Simulation summary

We ran rev-vdW-DF2//r²SCAN+rVV10 on the reaction Ti(HCOO)2* + HCOOH(g) → Ti(HCOO)3* + H* (on O) at a top Ti atom (originally bonded to 5 O) on adsorbate-free rutile-type TiO₂(110) (1.15 nm² surface cell) (remark: not checked against measurements; a state may be metastable; sensitive to the slab's thickness) and found that its energy change on ligand uptake is -0.52 eV. We ran scalar-relativistic r²SCAN on an isolated pair of neutral Cu and La atoms (lowest electronic state found, the interaction energy over the bare nuclei's repulsion) (remark: not checked against measurements; r2SCAN's free La atom has a configuration that isn't the lowest in CCSD(T)) and found that its V(r)/[Z₁Z₂e²/(4πε₀r)] at a separation of 1.6 Å is 0.000534, its V(r)/[Z₁Z₂e²/(4πε₀r)] at a separation of 1.8 Å is 0.000139, its V(r)/[Z₁Z₂e²/(4πε₀r)] at a separation of 2 Å is -5.45e-05 and its V(r)/[Z₁Z₂e²/(4πε₀r)] at a separation of 2.2 Å is -0.000155. When the gas-phase dissociation IrMe → Ir + CH3 is calculated with r²SCAN-D4//ωB97X-D3(BJ) (remark: not checked against measurements), the ΔE_diss(0 K) is 2.88 eV. We ran r²SCAN+rVV10 on a free-standing (-101) film of 8 cation layers cut from monoclinic (P21/c) HfO2 (with 1 × (O replaced by 2 Cl) on each face per 35 Å² cell) (remark: not checked against measurements) and found that its eff. coordination no., cation layer 1 from the surface, avg. of both faces is 5.8, its eff. coordination no., cation layer 2 from the surface, avg. of both faces is 6.7, its eff. coordination no., cation layer 3 from the surface, avg. of both faces is 6.7 and its eff. coordination no., cation layer 4 from the surface, avg. of both faces is 6.8. We ran PBE0-D3(BJ)/SMD//B3LYP-D4 on ethylenediamine-promoted Si–O bond hydrolysis of the SiO₂ cluster model Si(OH)F₂-OSiH₃ in water (3 additional explicit water molecules, 1 M etchant, associative mechanism) (remark: this method missed its lab check) and found that its Gibbs free energy of the reactant complex relative to the separated reactants at 25 °C is -22.8 kJ mol⁻¹, its Gibbs free energy difference ΔG at 25 °C of transition state 1 (Si-O formation accompanied by H transfer) with respect to the sum of the isolated reactants is 9.8 kJ mol⁻¹, its G_rel of the intermediate (adduct, 25 °C, separated reactants as reference) is -10.9 kJ mol⁻¹, its G(TS2) − G(separated reactants) for the Si–O bond-breaking step at 25 °C is 10.2 kJ mol⁻¹ and its Gibbs free energy of the product complex relative to the separated reactants at 25 °C is -30.5 kJ mol⁻¹. When an In atom (bonded to 6 O; to 5 O without the defect; 2.73 Å from the defect) at an O vacancy holding two H (charge 0; as one H on metal and a hydroxyl; the missing O was bonded to 3 In; nearest metals In at 2.0 Å, In at 2.1 Å, In at 2.3 Å, Zn at 3.0 Å and Zn at 3.2 Å) in amorphous InGaZnO4 is calculated with r²SCAN (remark: such values missed their lab check, which had only other elements; a learned potential made the glass; it may ionize in a larger cell; includes a lasting rearrangement of the glass), the ¹¹⁵In quadrupole coupling C_Q (eQV_zz/h) is 306 MHz and the electric-field-gradient (EFG) asymmetry η is 0.49. When the gas-phase dissociation AlBr3(C2H4) → AlBr2(C2H4) + Br is calculated with r²SCAN-D4//ωB97X-D3(BJ) (remark: not checked against measurements), the ΔE_diss(0 K) is 3.54 eV. We ran r²SCAN+rVV10 on Hf₀.₅Zr₀.₅O₂:Gd,Sc (P21/c monoclinic), Gd on 6.25% and Sc on 6.25% of cation sites, compensating vacancies on 3.12% of O sites (no applied stress, one SQS realization with cell contents Hf₁₄Zr₁₄Gd₂Sc₂O₆₂) and found that its effective coordination number of Sc is 5.9, its average first-shell bond length of Sc is 2.134 Å, its effective coordination number of O is 3.4 and its average first-shell bond length of O is 2.134 Å. When the reaction Ge-H* + ZnEt2 → Ge-ZnEt* + C2H6 (ligand exchange on a hydrogen-ended surface) on H-covered Ge(100)-(2×1) at 1 ML (one H per dimer atom) (1.28 nm² surface cell) is calculated with r²SCAN+rVV10, the Zn-Ge bond length of the newly formed bond in the product is 2.36 Å. We ran r²SCAN+rVV10//rev-vdW-DF2 on CH₂C(O)CHC(CH₂)O/ScSi(010) (Sc/Si-terminated, axis convention c < a < b) (remark: the same calculation in rev-vdW-DF2 missed its lab check) and found that its formation energy taking CH₄(g), H₂O(g) and H₂(g) as reference states is 2.96 eV. We ran LC-ωPBE-D3(BJ)/SMD//B3LYP-D4 on the aqueous-phase Si-H cleavage reaction between HF and the Si(GeH₃)₃-H cluster representing SiGe (3 additional explicit water molecules, 1 M etchant, associative mechanism) (remark: this method missed its lab check; in ωB97M-V/SMD it lies below a neighboring minimum, so is no barrier from that side) and found that its G(TS1) − ΣG(isolated reactants) at 25 °C (Si–F bond formation and 2 H transfers) is 85.0 kJ mol⁻¹. We ran r²SCAN+rVV10//rev-vdW-DF2 on the dissociation of Mo((CH₃)₃CN)(NH₂)* into Mo(NH₂)* and (CH₃)₃CN* on Mo/N-terminated β-Mo₂N(001) (remark: the same calculation in rev-vdW-DF2 missed its lab check; the program warned about an electronic state) and found that its activation energy from the adsorbed reactant is 1.64 eV. We ran HSE06 on C on Si's site next to P on Si's site in β-Si3N4 (P63/m) (in its lowest form at each charge) (remark: the supercell may bias an open shell's anisotropy; not checked against measurements) and found that its CTL (0/-1) referenced to the valence band edge, cell volume changed hydrostatically by -1.5% is 3.838 eV, its CTL (0/-1) referenced to the valence band edge, cell volume changed hydrostatically by +1.5% is 3.744 eV, its thermodynamic transition level ε(0/-1) relative to the valence band maximum under -2% biaxial strain in the (001) plane is 4.003 eV, its ε(0/-1) − E_VBM for the lowest-energy orientation under [100] uniaxial stress at -1% strain is 3.831 eV and its ε(0/-1) − E_VBM for the lowest-energy orientation under [100] uniaxial stress at +1% strain is 3.765 eV. We ran ωB97M-V//r²SCAN+rVV10 on the reaction O-H* + SiMe3(NMe2) + H2O → O-SiMe3* + HNMe2 + H2O (first ligand exchange) on α-cristobalite SiO₂(101) with single silanols (one OH per surface Si) at 4.9 per nm² (1.63 nm² surface cell) (remark: r2SCAN+rVV10 missed its lab check on barriers; a lower path may exist) and found that its ΔE‡ (from an intermediate) is 0.48 eV, its TS energy vs. separated reactants is -1.12 eV, its reverse reaction barrier relative to the adsorbed product state is 0.90 eV and its energetic span of the reaction path, desorption included (largest rise from any state to a later one) is 1.01 eV. When the dissociation of adsorbed Al(CH₃CH(CH₂)CH₃)Cl into adsorbed AlCl and CH₃CH(CH₂)CH₃ on Al-terminated Al₃Ta(110) is calculated with r²SCAN+rVV10//rev-vdW-DF2 (remark: this method puts whole depositions too far uphill), the surface reaction energy ΔE, each adsorbate in its own cell is 0.79 eV. When an O atom (neighbours In at 2.09 Å (which has 5 O), In at 2.19 Å (6 O), In at 2.28 Å (6 O), In at 2.34 Å (5 O); 2.37 Å from the defect) at an O vacancy (charge +2; the missing O was bonded to 3 In and 1 Zn; nearest metals Zn at 2.1 Å, In at 2.2 Å, In at 2.5 Å, In at 2.7 Å and Zn at 3.4 Å) in amorphous In-Zn mixed oxide with a molar In-to-Zn ratio of 1:1 (broadened by 1 eV, energy scale aligned to the experimental peak of ZnO) is calculated with LAK with a full core hole on r²SCAN geometries (remark: such values missed their lab check; a learned potential made the glass), the O K-edge absorption onset at a cross section of 0.25 Mb is 531.14 eV, the centroid energy of the O K-edge absorption spectrum between 528 and 548 eV is 538.15 eV, the 1st peak energy in O K-XANES (of 4 peaks) is 533.5 eV, the position of the 2nd of 4 oxygen K-edge absorption peaks is 537.8 eV, the position of the 3rd of 4 oxygen K-edge X-ray absorption peaks is 539.2 eV and the O K-edge NEXAFS peak position (4th of 4) is 544.9 eV. We ran optB88-vdW//rev-vdW-DF2 on the elementary step SiH₃OC(CH₃)(CHC(CH₃)(O))(ads) → acac(ads) + SiH₃(ads) on the Mo(321) surface (acac: acetylacetonate) (remark: not checked against measurements; a lower, chelated state may have been missed) and found that its surface reaction energy ΔE, each adsorbate in its own cell is -1.38 eV. When the gas-phase reaction Si(NMe2)3(iPr-amd) → Si(NMe2)3 + iPr-amd (iPr-amd: N,N'-diisopropylacetamidinato) is calculated with a collision-limit estimate on ωB97M(2)//PBE0-D3(BJ) (remark: not checked against measurements), the maximum possible log10 k∞ at 200 °C, k∞ in s⁻¹ is -22.7, the maximum possible log10 k∞ at 300 °C, k∞ in s⁻¹ is -14.9 and the maximum possible log10 k∞ at 400 °C, k∞ in s⁻¹ is -9.3. We ran LAK on r²SCAN geometries on an O vacancy (charge +1; the missing O was bonded to 2 In and 2 Zn; nearest metals Zn at 2.0 Å, In at 2.1 Å, In at 2.3 Å, Zn at 2.5 Å and In at 3.2 Å) in a-InGaZnO (In:Ga:Zn = 1:1:2) (remark: not checked against measurements; a learned potential made the glass; this form is never the stable one in HSE06) and found that its standard deviation of the complete electron paramagnetic resonance line shape from hyperfine coupling to indium, gallium and hydrogen nuclei is 181.5 mT, its square root of the second central moment of the full EPR spectrum due to In, Ga and H hyperfine interactions without the nucleus contributing most is 66.2 mT and its PR_spin (fraction of cell, ≈160 atoms) is 0.100. When a Ga atom (bonded to 5 O; 3.43 Å from the defect) at an O vacancy (charge +2; the missing O was bonded to 1 In and 2 Ga; nearest metals Ga at 2.2 Å, In at 2.3 Å, Ga at 2.4 Å, Ga at 3.4 Å and Zn at 3.5 Å) in a-InGaZnO (In:Ga:Zn = 2:3:1) is calculated with HSE06 on r²SCAN geometries (remark: such values missed their lab check; a learned potential made the glass), the ⁷¹Ga quadrupolar coupling constant C_Q is -19.2 MHz. We ran B3LYP-D4/C-PCM on the second transition state in the aqueous cleavage of the Si-N bond of Si(OH)3-N(SiH3)2 (a cluster model of silicon nitride) by water (helped by H2PO4⁻) (3 further explicit waters, etchant at 1 mol/L, associative path; at this point: Si-N breaks and H transfer) and found that its d(Si–N) for the bond to the leaving group is 2.053 Å and its absolute value of the imaginary frequency is 543 1/cm. We ran B2GP-PLYP-D3(BJ)//ωB97X-D3(BJ) on the gas-phase dissociative electron attachment e⁻ + SiCl2(OSiMe3) → SiCl2⁻ + OSiMe3 (remark: not checked against measurements) and found that its thermochemical threshold Eth(0 K) is 2.85 eV. When germanium-doped Hf₀.₅Zr₀.₅O₂ in the polar Pca2_1 phase, Ge on 6.25% of cation sites (in-plane cell vectors of the polar phase's (001) plane scaled by -3% biaxial strain, own orientation of lowest energy, one special quasi-random Hf₁₅Zr₁₅Ge₂O₆₄ cell) is calculated with r²SCAN+rVV10, the V per cation is 33.16 Å3 and the mean in-plane stress (tensile positive) is -3.2 GPa. When a vacant silicon site complexed with a substitutional phosphorus impurity at the germanium site in zinc-blende SiGe (an ordered alloy, charge -1, spin 1, about C3v symmetry, nucleus: Ge with 3 Si at 2.41 to 2.43 Å, with the most spin, mean of 3 alike) is calculated with HSE06 (remark: the ground state is unsure), the spin density integrated over the atom's Voronoi cell is 0.312 electrons, the spin-up minus spin-down s occupation in the atom's PAW sphere is 0.064 electrons, the p-projected spin magnetization within the atom's PAW sphere is 0.126 electrons and the integrated d spin density inside the atomic PAW sphere is 0.002 electrons.